{"formula": "BiSbSe3", "case": "free-standing 2D crystal", "xc": "DFT-PBE", "IP [eV]": 5.6}
{"formula": "lithium arsenide(11-20) slab", "sg": "#191", "case": "film thickness 4.5 Å", "xc": "DFT-PBE", "IP [eV]": 3.4}
{"formula": "Na6SbBi(11-20) slab", "sg": "#187", "case": "film thickness 10.7 Å", "xc": "DFT-PBEsol", "IP [eV]": 3.4}
{"formula": "Al4AsSb3", "sg": "R3m", "case": "(11-20) surface, 6.4 Å film", "xc": "DFT-PBEsol", "IP [eV]": 4.9}
{"formula": "In2PSb", "sg": "P3m1", "case": "(11-20) surface, 8.9 Å film", "xc": "DFT-r2SCAN", "IP [eV]": 5.2}
{"formula": "β-LiAsSe2(010) slab", "case": "film thickness 10.8 Å", "xc": "revPBE+D3(BJ)", "IP [eV]": 5.1}
{"formula": "B1 magnesium oxide(110) slab", "case": "film thickness 16.5 Å", "lab value": "MgO (Fm-3m): ionisation energy = 6.7 eV (MIES)", "xc": "DFT-PBE", "IP [eV]": 4.7}
{"formula": "paralaurionite (HPbOCl)", "case": "free-standing 2D crystal, 1-layer-thick film", "xc": "PBE0@PBE", "IP [eV]": 7.0}
{"formula": "HfSnS3Se", "sg": "#8", "case": "free-standing 2D crystal, 2 monolayers", "xc": "PBE+D3(BJ)", "remark": "doubtful", "IP [eV]": 6.2}
{"formula": "InAlNSb(11-20) slab", "sg": "#156", "case": "film thickness 3.9 Å", "xc": "DFT-r2SCAN", "IP [eV]": 5.3}
{"formula": "CSi2N4(010) slab", "sg": "#11", "case": "film thickness 5.5 Å", "xc": "DFT-PBE", "IP [eV]": 6.0}
{"formula": "ordered Mg0.5Zn0.5O(100) slab", "sg": "#31", "case": "film thickness 8.2 Å", "xc": "DFT-PBEsol", "IP [eV]": 5.7}
{"formula": "rubidium bromide", "case": "(001)-cut slab, with a thickness of about 10 Å", "xc": "vdW-DF-C09", "IP [eV]": 5.5}
{"formula": "BiSbTe3", "sg": "#160", "case": "free-standing 2D crystal, 2 monolayers", "xc": "PBE+D3(BJ)", "remark": "doubtful", "IP [eV]": 4.9}
{"formula": "KCu3S2(100) slab", "sg": "#12", "case": "film thickness 13.2 Å", "xc": "LAK", "IP [eV]": 3.4}
{"formula": "orthorhombic lithium magnesium nitride(001) slab", "case": "film thickness 7.5 Å", "xc": "DFT-PBEsol", "IP [eV]": 2.8}
{"formula": "AgInTe2", "sg": "I-42d", "case": "(110) surface, 4.6 Å film", "xc": "DFT-PBEsol", "IP [eV]": 5.5}
{"formula": "lithium antimonide(11-20) slab", "sg": "#194", "case": "film thickness 9.1 Å", "lab value": "Li3Sb (α, Na3As type, P63/mmc): ionisation energy = 3.9 eV (photoemissive threshold)", "xc": "PBE+D3", "IP [eV]": 4.0}
{"formula": "gallium niobate(100) slab", "sg": "#12", "case": "film thickness 17.9 Å", "xc": "DFT (LDA)", "IP [eV]": 7.9}
{"formula": "ordered Ge0.5Si0.5O2(100) slab", "sg": "#31", "case": "film thickness 7.0 Å", "xc": "revPBE+D3(BJ)", "IP [eV]": 6.8}
{"formula": "Ga2Al2P3Cl3", "case": "(100)-cut slab, approximately 10 Å thick, indexed in the unit cell of the ordered structure", "xc": "DFT (LDA)", "IP [eV]": 5.7}
{"formula": "rock-salt strontium oxide(001) slab", "case": "film thickness 10.4 Å", "xc": "DFT-PBE", "IP [eV]": 3.6}
{"formula": "CaHF", "sg": "F-43m", "case": "(110) surface, 5.7 Å film", "xc": "DFT-PBE", "IP [eV]": 4.6}
{"formula": "Li2HfO3", "sg": "C2/m", "case": "(100) surface, 4.7 Å film", "xc": "DFT-PBEsol", "IP [eV]": 5.8}
{"formula": "Sb4S3SeTe2", "case": "sheet", "xc": "DFT-PBEsol", "remark": "doubtful", "IP [eV]": 5.2}
{"formula": "Ga2AlAs3", "case": "(11-20)-cut slab, ~8 Å slab cut parallel to the {110} planes of the cubic parent structure", "xc": "DFT-r2SCAN", "IP [eV]": 5.4}
{"formula": "wurtzite HgTe", "sg": "P63mc", "case": "(10-10) surface, 16.0 Å film", "lab value": "HgTe (F-43m): ionisation energy = 5.5 eV (photoelectric threshold)", "xc": "revPBE", "IP [eV]": 4.7}
{"formula": "2H-silicon(11-20) slab", "case": "9.6 Å thick hydrogen-passivated film", "xc": "WC", "IP [eV]": 4.8}
{"formula": "WMoS4", "sg": "Pm", "case": "sheet, 3 layers", "xc": "HSE06@PBE", "remark": "doubtful", "IP [eV]": 5.4}
{"formula": "ordered Si0.5Ge0.5(001) slab", "sg": "#51", "case": "11.2 Å thick hydrogen-passivated film", "xc": "DFT-PBE", "IP [eV]": 4.8}
{"formula": "SnSSe", "sg": "#164", "case": "free-standing 2D crystal, 2 monolayers", "xc": "DFT (LDA)", "remark": "doubtful", "IP [eV]": 6.4}
{"formula": "boron nitride", "sg": "#187", "case": "free-standing 2D crystal, 1-layer-thick film", "xc": "r²SCAN+rVV10", "IP [eV]": 6.1}